Formula & System & Theory & Remark & Log10 of the rate constant of desorption of the gaseous product in s⁻¹ (400 °C) \\
\hline
a-SiO$_2$ with an OH site density of 4.1 sites/nm² & reaction [C5H9O2]* + MoCl5 → Cl* + [C5H9O2]MoCl4 at a full inhibitor layer of pivalic acid (bound by tBuCOOH + OH* → C5H9O2* + H2O; 2.8 per nm²), cell footprint 1.45 nm², gas pressure set to 10 Pa & transition-state theory on optB88-vdW//r2SCAN+rVV10 & not checked against measurements; one patch of a glass that a learned potential made; the slab has a lower form; with estimated vibrations & 12.5 \\